Simulation summary

Q: What does DFT-HSE06 give for In2GeBi2 (C2/m)?
A: The calculated band gap is 0.00 eV.

Q: What does BEEF-vdW give for Mg2Ru3In (Cmmm, no. 65)?
A: The density of states within about 0.2 eV of the Fermi level is 1.493 states/eV per atom.

Q: What does PET-MAD-S 1.6 (machine-learned potential) give for Cu2GeSe2Te (Imm2)?
A: The lowest optical phonon at the zone centre (negative if imaginary) is 54.81 cm⁻¹, the mean lattice thermal conductivity at 300 K is 5.230 W/(m K) and the mean lattice thermal conductivity at 300 K with a single isotope of each element is 5.292 W/(m K).

Task: estimate the LDA+U result for Li3UO4 (I4/mmm, no. 139).
Answer: net moment 0.12 μB/atom